First-principles data

Task: estimate the r2SCAN result for an unsupported 1.01-nm-thick nanosheet with (0001) faces, made of TaN (tantalum nitride) [P-6m2] (atomic layers: 7, termination: Ta on both faces) (remark: this method missed its lab check on elements' work functions; magnetic here, unlike the bulk, perhaps spuriously).
Answer: work function 5.12 eV